First-principles data

Compound; Case; Theory; Remark; ¹⁷O QCC (C_Q) [MHz]
low-density amorphous InGaZnO4 (5.53 g/cm³); "O atom (bonded to 4 In; 3.43 Å from the defect) at interstitial H (charge +1; as a hydroxyl; nearest metals Zn at 2.5 Å, In at 2.6 Å, In at 2.6 Å, In at 2.7 Å and Ga at 2.9 Å)"; LAK on r²SCAN geometries; "such values missed their lab check; a learned potential made the glass"; 3.17